Simulation summary

Q: What does r²SCAN give for a neutral Sc-on-Mn antisite in ScMnGe [P31m] (27-atom cell)?
A: The density of states within about 0.4 eV of the Fermi level is 0.616 states/eV per atom, the spin polarisation near the Fermi level is -40.23 %, the net spin moment of the cell is 26.9 μB and the largest spin moment on one atom is 3.772 μB.

Task: estimate the r2SCAN+SOC result for a germanium atom occupying an antimony lattice site in Ti2PSb [P63/mmc] (1 in 8).
Answer: density of states within about 0.4 eV of the Fermi level 0.493 states/eV per atom

Task: estimate the HSE12 result for a hafnium atom occupying a niobium lattice site in Mo3Nb2Ti [P4/mmm] (1 in 8).
Answer: density of states within about 0.4 eV of the Fermi level 0.912 states/eV per atom

Q: What does N12 give for a neutral titanium monovacancy in Al5W2Ti [P4/mmm] (32-atom cell)?
A: The density of states within about 0.4 eV of the Fermi level is 0.549 states/eV per atom.

Task: estimate the TM result for W substituting for Hf in HfCo2Ga [P63/mmc] (25% W).
Answer: density of states within about 0.4 eV of the Fermi level 1.044 states/eV per atom

Task: estimate the GAM result for a bismuth atom occupying a titanium lattice site in anti-CdI2-type Ti2O [P-3m1] (1 in 18).
Answer: density of states within about 0.4 eV of the Fermi level 0.537 states/eV per atom

Task: estimate the PBEsol result for a neutral iron monovacancy (site 2 of 2) in AlFe6Ge [P-6m2] (24-atom cell).
Answer: density of states within about 0.4 eV of the Fermi level 0.877 states/eV per atom, spin polarisation near the Fermi level -21.17 %, net spin moment of the cell 35.06 μB and largest spin moment on one atom 2.184 μB

Task: estimate the r²SCAN result for a tellurium atom occupying a platinum lattice site in CoPtO2 [R-3m] (1 in 7).
Answer: density of states within about 0.4 eV of the Fermi level 0.327 states/eV per atom

Q: What does BEEF-vdW give for USbBi [P4/nmm]?
A: The density of states within about 0.4 eV of the Fermi level is 1.917 states/eV per atom and the largest spin moment on one atom is 2.233 μB.

Task: estimate the LDA result for a sheet of NbWSnS6.
Answer: density of states within about 0.4 eV of the Fermi level 0.365 states/eV per atom

Task: estimate the rev-vdW-DF2 result for Pd4HfTe5Se5 [P3m1].
Answer: density of states within about 0.4 eV of the Fermi level 0.451 states/eV per atom

Q: What does HSE06 give for IrRu3 [P-6m2]?
A: The density of states within about 0.4 eV of the Fermi level is 0.620 states/eV per atom.

Task: estimate the HSE06 result for P substituting for Ge (site 4 of 4) in Sn5Ge7 [P-4m2] (1 in 14).
Answer: density of states within about 0.4 eV of the Fermi level 0.169 states/eV per atom

Q: What does PBEsol give for an indium atom occupying a palladium lattice site in PdTi [P4/mmm] (1 in 16)?
A: The density of states within about 0.4 eV of the Fermi level is 1.123 states/eV per atom.

Task: estimate the HISS result for Ga4Ir2Mn [C2/m].
Answer: density of states within about 0.4 eV of the Fermi level 0.203 states/eV per atom, spin polarisation near the Fermi level -25.59 % and largest spin moment on one atom 4.105 μB

Task: estimate the r²SCAN result for a neutral lanthanum antisite on the silver site in Zn2Ag3La [P6/mmm] (36-atom cell).
Answer: density of states within about 0.4 eV of the Fermi level 0.504 states/eV per atom

Task: estimate the r2SCAN+rVV10 result for Au substituting for Rh in ScRhGa5 [P4/mmm] (1 in 4).
Answer: density of states within about 0.4 eV of the Fermi level 0.288 states/eV per atom

Q: What does PBEsol give for CoNb4As [P4/mcc]?
A: The density of states within about 0.4 eV of the Fermi level is 0.831 states/eV per atom, the shear modulus (Hill average) is 99.97 GPa, the Young's modulus (Hill average) is 257.2 GPa, the elastic constant C11 is 326.0 GPa, the elastic constant C12 is 127.7 GPa and the elastic constant C13 is 138.5 GPa.

Task: estimate the r2SCAN+SOC result for a neutral lanthanum self-interstitial in Al4AuPt3La2 [P-4m2] (40-atom cell).
Answer: density of states within about 0.4 eV of the Fermi level 0.503 states/eV per atom

Q: What does r2SCAN+SOC give for a neutral Hf-on-Nb antisite in Hf2Nb2CN3 [P4/mmm] (32-atom cell)?
A: The density of states within about 0.4 eV of the Fermi level is 0.374 states/eV per atom.

Q: What does r2SCAN+D3(BJ)-ATM give for a neutral indium monovacancy in InAg2Y5 [I4/mcm] (32-atom cell)?
A: The density of states within about 0.4 eV of the Fermi level is 1.067 states/eV per atom.

Task: estimate the r²SCAN result for FeHf4P [P4/mcc].
Answer: density of states within about 0.4 eV of the Fermi level 0.843 states/eV per atom

Q: What does TASK give for a silver atom occupying a molybdenum lattice site in MoV2Ti [F-43m] (25% Ag)?
A: The density of states within about 0.4 eV of the Fermi level is 1.229 states/eV per atom.

Q: What does PBEsol give for a silver atom occupying a palladium lattice site in Cu2PdHf2 [P4/mbm] (1 in 6)?
A: The density of states within about 0.4 eV of the Fermi level is 0.780 states/eV per atom.